Within GGA-PBEsol, Y2SnS4 (space group C2/m) is found to have a directional harmonic mean hole mass ⟨1/mh*⟩⁻¹ of 0.651 m0, a G_Hill of 24.71 GPa, a Young's modulus (Voigt–Reuss–Hill average) of 63.90 GPa, a ν (Hill average) of 0.293 and a polycrystalline longitudinal elastic wave velocity vl of 4.638 km s⁻¹.

GeSi13 (space group R3m) was studied in r²SCAN, where its directional harmonic mean hole mass ⟨1/mh*⟩⁻¹ equals 0.217 m0.

Mg2SnSe4 (space group I-42m) was studied in MS-PBEl, where its directional harmonic mean hole mass ⟨1/mh*⟩⁻¹ equals 0.659 m0.

ordered In2Se2.5S0.5 (space group Pm) was studied in r²SCAN, where its directional harmonic mean hole mass ⟨1/mh*⟩⁻¹ equals 0.655 m0.

Within MS2, AlInSiS (space group Cc) (remark: doubtful) is found to have a directional harmonic mean hole mass ⟨1/mh*⟩⁻¹ of 0.697 m0.

Within SCAN+rVV10, ordered CdS0.4Te0.6 (space group I-4m2) is found to have a directional harmonic mean hole mass ⟨1/mh*⟩⁻¹ of 0.223 m0.

MgAu2S4 (space group I41/a) was studied in r²SCAN (remark: doubtful: two programs disagree under PBEsol), where its directional harmonic mean hole mass ⟨1/mh*⟩⁻¹ equals 1.067 m0.

Within r2SCAN+D3(BJ), AgAlGeSe4 (space group I-4) is found to have a directional harmonic mean hole mass ⟨1/mh*⟩⁻¹ of 1.159 m0.